compound  symmetry  method  computed energy gap [eV]
FePb2H6  Fm-3m, #225  LDA (VWN)  0.68